Computed values

Q: What does r²SCAN give for orthorhombic HfWO4 (Cmmm)?
A: The density is 9.80 g/cm³, the energy above competing phases is 194 meV/atom and the cohesive energy is 7.04 eV/atom.

Q: What does r²SCAN give for tetragonal Th2NiC2 (I4/mmm)?
A: The density is 10.39 g/cm³, the energy above competing phases is -56 meV/atom, the cohesive energy is 6.82 eV/atom and the states at Fermi level is 0.26 per eV per atom.